At the optB88-vdW//rev-vdW-DF2 level, the reaction Si2H6* → SiH3SiH2* + H* on Si-terminated PtSi(011) (axes b < a < c) precovered with 5.1 F per nm² (1.58 nm² cell) (remark: the same calculation in rev-vdW-DF2 missed its lab check on clean surfaces' barriers; it may split as it lands) shows an activation energy from the adsorbed reactant of 0.44 eV.

According to optB88-vdW//rev-vdW-DF2, the reaction Al(C2H5)2(acac)* → Al(C2H5)(acac)* + C2H5* on Al/Cu-terminated θ-CuAl2(101) (acac: acetylacetonate) (remark: the same calculation in rev-vdW-DF2 missed its lab check; the saddle has no imaginary mode on a rigid slab; the surface itself rearranges; the barrier may be too low, as DFT didn't follow the whole path; the barrier may be far too high, as the path may not begin at the reactant's lowest pose) has an activation energy from the adsorbed reactant of 1.01 eV and a saddle-point energy with respect to the gaseous reactant of -0.38 eV.

At the r2SCAN+rVV10 level, Nb_4 cluster on the clean W-terminated WC(0001) surface (lowest-energy isomer identified, without surface reaction) (remark: this method missed its lab check) shows an energy per atom to break the cluster up completely into isolated adatoms on the surface of 0.37 eV, an E_detach (one atom to an isolated adatom) of 0.54 eV, a formation energy per metal atom (reference: bulk metal) of 0.60 eV, a binding energy per atom relative to free atoms (positive = bound) of 6.16 eV and a fragmentation energy into adsorbed clusters of 2 and 2 atoms of 0.69 eV.

At the r2SCAN on r2SCAN+rVV10 geometries level, a surface Ni atom (bonded to 6 Si, and to Ti of the adsorbate; 1.4 Å below the adsorbate-free surface's top heavy atom) beside intact adsorbed Ti(OMe)4 on clean NiSi(010) surface (indexed in Pnma with b as the shortest axis) (coverage 0.89 × 10¹⁴ cm⁻²) (remark: the thin slab distorts; the surface is metastable, as it has a lower form; partly dissociated, with a bond stretched by over 18%) shows a net Bader charge of the nickel atom in the ground state of -0.47 e and a Bader charge on Ni in the core-hole state, including the charge of the hole of -0.09 e.

According to harmonic transition-state theory on optB88-vdW//rev-vdW-DF2, the loss of one H atom from adsorbed CH3CH2I to the Ru(0001) surface, leaving CH2CH2I* and H*, at a CH2CHCH2 precoverage of 2.9 per nm² (slab cell with a surface area of 1.02 nm²) (remark: the same calculation in rev-vdW-DF2 missed its lab check on clean surfaces' barriers; any barrier to entering the layer is left out) has a log10 γ (reaction probability per gas-phase collision with the surface, no blocking by the layer, 300 °C) of -2.0.

According to optB86b-vdW on r2SCAN geometries, Cr diffusion via vacancies in titanium trialuminide [I4/mmm] (initial Cr substitution on the Al sublattice with an Al vacancy, most stable pair places Cr on a Ti site, chemical-potential bounds set by the pure elements or zero vacancy formation energy, no other compounds considered) (remark: the same calculation in r2SCAN missed its lab check; an upper bound; diffusion in real samples may be far faster) has an activation energy of diffusion with equilibrium vacancies, Ti-rich of 2.54 eV and an activation energy of diffusion with equilibrium vacancies, Al-rich of 3.08 eV.

According to ωB97M-V/SMD//B3LYP-D4 with 12 explicit outer waters, the complexation of [Y(H2O)8]³⁺ by C2H4O7P2⁴⁻ in aqueous solution, forming [Y(C2H4O7P2)(H2O)4]⁻ and releasing 4 H2O (ligand, in any protonation state: 1-hydroxyethane-1,1-diphosphonate) (remark: this method missed its lab check; the method's mean absolute error on like measurements is 2.5 log units) has a log₁₀ K_bind (25 °C) of 14.8 and a standard Gibbs free energy of reaction at 25 °C of -84.4 kJ mol⁻¹.

At the PBEsol on HSE06 geometries level, an O vacancy (charge 0; 0.1 Å into the amorphous Al2O3 from the interface; nearest its centre are In at 1.7 Å, Al at 1.9 Å and O at 2.0 Å) in a stack of amorphous Al2O3 on cubic bixbyite In2O3(001) (remark: atoms' shifts narrowly missed their lab check; one small model of the interface; includes a wider rearrangement of the stack) shows an initial-state In 3d XPS shift produced by the defect at a single atomic site 1.7 Å from its center of 0.63 eV, an initial-state Al 2p XPS shift produced by the defect at a single atomic site 1.9 Å from its center of 0.17 eV, an initial-state O 1s XPS shift produced by the defect at a single atomic site 2.0 Å from its center of 0.97 eV, an initial-state O 1s XPS shift produced by the defect at a single atomic site 2.1 Å from its center of 0.39 eV, an initial-state In 3d XPS shift produced by the defect at a single atomic site 2.2 Å from its center of 0.28 eV and an initial-state O 1s XPS shift produced by the defect at a single atomic site 2.6 Å from its center of -1.38 eV.